DFT results

OFR2 predicts that Ag3 Pt1 (Pm-3m, cubic) has an electronic density of states near the Fermi level (within about 0.4 eV) of 0.333 states/eV per atom.

PET-MAD-S 1.6 (machine-learned potential) gives Pt_Cu^{0} (site 1 of 2) in Cu6 Pt1 Zn1 (P4/mmm, tetragonal) (32-atom cell, chemical potentials of the pure elements) a formation energy of -0.25 eV.

DFT-r2SCAN predicts that As_Sb^{0} (site 4 of 4) in ordered InP0.125As0.375Sb0.5 (Pm, monoclinic) (32-atom cell, chemical potentials of the pure elements) has a formation energy of -0.29 eV.

DFT-PBEsol gives Cl6 K2 Pu1 (C2/m, monoclinic) an average distance between K and its 5 nearest neighbours of 3.212 Å.

DFT-HSE06 predicts that the (101) face of O6 Ti1 Zr2 (P42/mnm, tetragonal) (film 8.5 angstroms in thickness) has an electron affinity χ of 3.26 eV.

DFT-HSE06 predicts that v_Pd^{0} (9-fold site) in Bi2 Pd2 Sr1 (P-1, triclinic) (calculated in a cell of 30 atoms) has an electronic density of states near the Fermi level (within about 0.4 eV) of 0.412 states/eV per atom.

TM gives Hg_S^{0} in Cd2 Hg1 S1 Te2 (I-4m2, tetragonal) (calculated in a cell of 30 atoms) (remark: doubtful) a cell spin magnetic moment of 0.138 μB and a largest single-site spin moment (m_max) of 0.012 μB.

DFT-HSE06 gives the (110) face of Ga2 Ge1 Se1 (I-42d, tetragonal) (film 4.0 angstroms in thickness) a calculated E_g of 1.99 eV.